{"formula": "InCr2Ti", "sg": "I4/mmm", "xc": "r²SCAN", "magnetic moment per atom [μ_B/atom]": 0.00}
{"formula": "AgNi2Y6", "sg": "Immm", "xc": "r²SCAN", "shear modulus [GPa]": 20, "modulus of elasticity [GPa]": 53}
{"formula": "Cu3VO6", "sg": "P-1", "xc": "r²SCAN+rVV10", "E_form [eV atom⁻¹]": -1.36}
{"formula": "NbGe3", "sg": "Cmcm", "xc": "r²SCAN", "magnetic moment per atom [μ_B/atom]": 0.00}
{"formula": "CoYGe2", "sg": "Cmcm", "xc": "r²SCAN", "B_0 [GPa]": 115}
{"formula": "Ge2Mo2N5", "sg": "P63/mmc", "xc": "the learned potential PET-MAD, at its own relaxed structure and not DFT's", "MLIP-relaxed volume [Å3/atom]": 11.22, "formation energy from a machine learning potential at its own optimized geometries [eV atom⁻¹]": -0.347, "machine-learned force field energy above the hull of competing phases at MLFF-optimised geometries [meV/atom]": 8}
{"formula": "Pt4Si", "sg": "Cmmm", "xc": "r²SCAN", "atomic volume [Å3/atom]": 15.4}
{"formula": "TaMnLaCaO6", "sg": "P21", "xc": "r²SCAN+U", "B_0 [GPa]": 151}